Calculations on BaZn$_2$Sb$_2$ (P4/nmm) with PET-OMat-S (machine-learned potential) (remark: without LO-TO splitting) yield a highest zone-center phonon frequency of 158 cm-1. Calculations on HgZn$_3$SSe$_3$ (Cm) with PBEsol yield a bulk modulus of 64 GPa. With TM, we obtain for the NaCa$_3$Bi$_2$H(100) surface (Immm) (11.5 Å thick film) (remark: doubtful: it includes the strain energy of another functional's geometry) a surface energy of 0.97 J/m2. With MACE-MPA-0 (machine-learned potential), we obtain for AlGaP$_2$Te$_4$Se$_4$ (P1) a formation energy of -0.20 eV/atom. With r2SCAN+rVV10, we obtain for a neutral N vacancy defect (next to 1 Cr, 1 Ti and 4 Zr) in Zr$_2$Ti$_2$CrN$_5$ (I4/mmm) (50 atoms per supercell) a density of states within about 0.4 eV of the Fermi level of 0.366 states/eV per atom, a spin polarisation near the Fermi level of 5.41 %, a net spin moment of the cell of 14.73 μB and a largest spin moment on one atom of 2.819 μB. With MGGAC, we obtain for Ta$_3$Mo$_5$ (Im-3m) a density of states within about 0.4 eV of the Fermi level of 0.573 states/eV per atom. Calculations on a neutral Hf-on-Ge antisite in HfIrGe (P63mc) (36-atom cell, from the pure elements) with PBEsol yield a formation energy of 0.88 eV. Calculations on an atomically thin sheet of KSnFBr$_2$ (P2$_1$/m) (2-layer slab) with LDA yield an electron affinity of 3.33 eV. Calculations on BeHgGeSe$_4$ (I-4) with HISS yield a computed widest gap near the Fermi level of 2.082 eV and a computed gap between filled and empty levels of 2.082 eV. With r2SCAN, we obtain for TiMoN (P4/nmm) a density of states within about 0.4 eV of the Fermi level of 0.537 states/eV per atom. With r2SCAN+D3(BJ), we obtain for a P-on-S substitution (site 4 of 6) in ZrSn$_4$S$_6$Se$_4$ (P3m1) (1 of 18 replaced) a net spin moment of the cell of 1 μB and a largest spin moment on one atom of 0.456 μB. Calculations on a Gd-on-Ba substitution in NiAs-type barium oxide (P6$_3$/mmc) (1 of 18 replaced) with RS-DDH (remark: doubtful: the k-mesh, or the interpolation on it, may be too coarse) yield a computed widest gap near the Fermi level of 3.708 eV. As measured, undoped BaO (Fm-3m) has a band gap of 4.2 eV (single crystal). Calculations on the La$_2$Pt$_2$In(100) surface (P4/mbm) (11.8 Å thick film) with PBEsol yield a work function of 2.78 eV. With r2SCAN, we obtain for a neutral vanadium vacancy defect in V$_2$WB$_6$ (P6/mmm) (27-atom supercell, referenced to the pure elements) a formation energy of 1.22 eV. With r2SCAN, we obtain for the (010) surface of RuPSe (P21/c) (5.9 Å film) a mean distance to the nearest neighbour of 2.309 Å, a distance between the film's outermost nuclei of 4.545 Å and a shortest distance between two atoms of 2.275 Å. Calculations on a neutral Fe vacancy defect (site 1 of 6) in MnFe$_9$CoPt (P4mm) (24 atoms per supercell) with r2SCAN yield a mean outward shift of the defect site's first shell of neighbours of -0.034 Å and a largest shift of a host atom of 0.123 Å.